First-principles data

* thortveitite-type manganese pyrovanadate, neutral O vacancy (3-fold site), simulation box of 33 atoms: SCAN calculated gap between filled and empty levels 0.021 eV
* Mg2TiSiO6 [#146]: SevenNet-l3i5+D3(BJ) (machine-learned potential) volume 9.6 Å³ per atom